dissociation of gas-phase WOBr⁺ into WBr⁺ and O; ωB97M-V//ωB97X-D3(BJ) (remark: not checked against measurements); dissociation energy at 0 K: 6.82 eV
gas-phase dissociation Nb(NtBu)(OH)2⁻ → Nb(NtBu)(OH) + OH⁻; ωB97M-V//ωB97X-D3(BJ) (remark: not checked against measurements; a ground state's spin is unsure); dissociation energy at 0 K: 4.45 eV